Q: What does rev-vdW-DF2//r2SCAN+rVV10 give for a neutral Si atom on In's site in clean InAs(001)(2×4)-β2 (periodic surface cell, 2.96 nm²) (remark: r2SCAN+rVV10 missed its lab check)?
A: The E_seg, 6th → 2nd atomic layer (4-fold site), negative if favorable is -0.07 eV, the segregation energy from the sixth atomic layer to the second atomic layer (a threefold site), negative if favourable is 0.34 eV and the E_seg(6→4), negative = favourable is -0.12 eV.

Q: What does RPBE//r2SCAN+rVV10 give for a neutral Bi atom on As's site in clean GaAs(111)A-2×2 (1.66 nm² cell) (remark: r2SCAN+rVV10 missed its lab check)?
A: The E_seg, 6th → 2nd atomic layer (4-fold site), negative if favorable is -0.31 eV, the segregation energy from the sixth atomic layer to the second atomic layer (a threefold site), negative if favourable is -0.69 eV and the E_seg(6→4), negative = favourable is -0.12 eV.